We ran vdW-DF2 on YAlN2 [P3m1] and found that its calculated Eg is 1.70 eV. When TiNiGa [P-62m] (+1% biaxial strain in the (10-10) plane, other dimensions held) is calculated with vdW-DF-cx, the calculated Eg is 0.00 eV. We ran LDA on Na3LiH4S4 [P1] and found that its calculated Eg is 2.92 eV. When TaAs2 [P6222] (at 10 GPa) is calculated with PBEsol, the calculated Eg is 0.00 eV. We ran HSE06 on Na2CuAg3Cl6 [C2] (-3.6% biaxial strain in the (100) plane) and found that its calculated Eg is 2.70 eV. We ran HSE06 on NiPdZn2As2 [P-4m2] (+0.75% uniaxial strain along [100]) and found that its calculated Eg is 0.00 eV. We ran MS1 on K2Al2Po3Te [Fmm2] and found that its calculated Eg is 1.74 eV. We ran HSE06 on ZrTiCu [Imma] and found that its calculated Eg is 0.00 eV.